Ca2InMoO6 in C2/m by r2SCAN+U shifted to the HSE06 gap -> calculated optical absorption onset relative to Eg 1.67 eV, photon energy at which the direct absorption coefficient reaches 10 μm⁻¹ 3.79 eV, linear absorption coefficient (direct transitions, 589 nm) 0.59 per μm, ideal solar conversion efficiency of a 0.5 micron thick PV cell without phonon-assisted absorption 6.5 %
AuPtF6 in P-1, no. 2 by r2SCAN shifted to the HSE06 gap -> calculated optical absorption onset relative to Eg 0.30 eV, photon energy at which the direct absorption coefficient reaches 10 μm⁻¹ 3.11 eV, linear absorption coefficient (direct transitions, 589 nm) 0.00 per μm, ideal solar conversion efficiency of a 0.5 micron thick PV cell without phonon-assisted absorption 6.7 %
Cu2CaF12 in P-4m2, no. 115 by r2SCAN+rVV10 shifted to the HSE06 gap -> calculated optical absorption onset relative to Eg 0.30 eV, photon energy at which the direct absorption coefficient reaches 10 μm⁻¹ 2.69 eV, linear absorption coefficient (direct transitions, 589 nm) 0.00 per μm, ideal solar conversion efficiency of a 0.5 micron thick PV cell without phonon-assisted absorption 13.3 %
C17H12ClNO2 in P-1, no. 2 by r2SCAN+rVV10 shifted to the HSE06 gap -> calculated optical absorption onset relative to Eg 0.12 eV, photon energy at which the direct absorption coefficient reaches 10 μm⁻¹ 2.52 eV, linear absorption coefficient (direct transitions, 589 nm) 0.00 per μm, ideal solar conversion efficiency of a 0.5 micron thick PV cell without phonon-assisted absorption 12.0 %
HfAgRbSeS2 in P21/m, no. 11 by r2SCAN+rVV10 shifted to the HSE06 gap -> calculated optical absorption onset relative to Eg 0.52 eV, photon energy at which the direct absorption coefficient reaches 10 μm⁻¹ 2.88 eV, linear absorption coefficient (direct transitions, 589 nm) 0.21 per μm, ideal solar conversion efficiency of a 0.5 micron thick PV cell without phonon-assisted absorption 13.1 %
PuTb2Rb2S6 in C2/m, no. 12 by r2SCAN+rVV10 shifted to the HSE06 gap (remark: 4f levels left out) -> calculated optical absorption onset relative to Eg 0.12 eV, photon energy at which the direct absorption coefficient reaches 10 μm⁻¹ 3.16 eV, linear absorption coefficient (direct transitions, 589 nm) 0.00 per μm, ideal solar conversion efficiency of a 0.5 micron thick PV cell without phonon-assisted absorption 12.5 %
Sn2P2Se6 in Pc by r2SCAN+rVV10 shifted to the HSE06 gap -> calculated optical absorption onset relative to Eg 0.21 eV, photon energy at which the direct absorption coefficient reaches 10 μm⁻¹ 2.59 eV, linear absorption coefficient (direct transitions, 589 nm) 0.00 per μm, ideal solar conversion efficiency of a 0.5 micron thick PV cell without phonon-assisted absorption 16.4 %
BiCs3Sb2O6 in P-3m1, no. 164 by r2SCAN shifted to the HSE06 gap -> calculated optical absorption onset relative to Eg 0.03 eV, photon energy at which the direct absorption coefficient reaches 10 μm⁻¹ 3.40 eV, linear absorption coefficient (direct transitions, 589 nm) 0.00 per μm, ideal solar conversion efficiency of a 0.5 micron thick PV cell without phonon-assisted absorption 15.3 %